{"formula": "O-Ru(CO)3(tmm·H)* on amorphous SiO2 (4.1 OH nm⁻²) formed by chemisorption of Ru(tmm)(CO)3 at a surface O-H site", "case": "reaction Ru(CO)3(tmm·H)* + H2 → Ru(CO)2(tmm·H)(H2)* + CO, slab cell with a surface area of 1.45 nm²", "xc": "r2SCAN+rVV10", "remark": "one patch of a glass that a learned potential made; the slab has a lower form", "dTS(Ru–H) of the bond formed in the reaction [Å]": 3.18, "Ru–C separation at the saddle point for the bond that breaks [Å]": 3.47, "lower bound on the magnitude of the imaginary vibrational frequency at the transition state [1/cm]": 95}